Calculated properties

| compound | space group | case | method | average DOS within approximately ±0.4 eV of the Fermi level [states/eV per atom] | Voigt–Reuss–Hill shear modulus [GPa] | E_Hill [GPa] | Poisson's ratio (Voigt–Reuss–Hill average) | longitudinal acoustic velocity (polycrystalline average) [km s⁻¹] | S-wave velocity of the polycrystalline material [km s⁻¹] |
|---|---|---|---|---|---|---|---|---|---|
| LaCoInGaBi | No. 47 | superlattice period 1 + 1 | HSEsol | 0.400 | 34.19 | 89.48 | 0.308 | 3.812 | 2.006 |